Simulation summary

| Formula | Symmetry | Theory | Computed energy gap [eV] |
|---|---|---|---|
| orthorhombic Cs3NbS4 | No. 62 | HSE06 hybrid DFT | 3.59 |